## V2BaF12 in C2
r2SCAN and r2SCAN+rVV10 results
remark: signs depend on the cell's orientation
Pockels coefficient r43: -0.16 pm/V
Pockels coefficient r32: -0.09 pm/V

## CdSiN2 in I-42d
r²SCAN results
remark: signs depend on the cell's orientation
Pockels coefficient r63: -0.41 pm/V
Pockels coefficient r41: -0.26 pm/V

## Sr3Ga3SbSi2O14 in P321
r²SCAN results
remark: signs depend on the cell's orientation
Pockels coefficient r41: 0.48 pm/V
Pockels coefficient r11: 0.47 pm/V

## ordered Mg0.5Hg0.25Cd0.25S in I-42m
r²SCAN results
remark: signs depend on the cell's orientation
Pockels coefficient r41: 4.30 pm/V
Pockels coefficient r63: 3.48 pm/V

## LaIn(AsO4)2 in I-4
r²SCAN results
remark: signs depend on the cell's orientation
Pockels coefficient r63: 1.59 pm/V
Pockels coefficient r13: 0.70 pm/V
Pockels coefficient r41: 0.49 pm/V
Pockels coefficient r51: 0.18 pm/V

## NiMgSrH4 in P213
r²SCAN results
remark: signs depend on the cell's orientation
Pockels coefficient r41: -3.06 pm/V

## barium chlorate (Ba(ClO3)2) in Fdd2
r²SCAN results
remark: signs depend on the cell's orientation
Pockels coefficient r33: -2.44 pm/V
Pockels coefficient r42: 1.55 pm/V
Pockels coefficient r51: 1.35 pm/V
Pockels coefficient r23: 0.92 pm/V
Pockels coefficient r13: -0.45 pm/V

## LaInGeS4 in P21
r2SCAN and r2SCAN+rVV10 results
remark: signs depend on the cell's orientation
Pockels coefficient r41: -0.32 pm/V
Pockels coefficient r63: 0.12 pm/V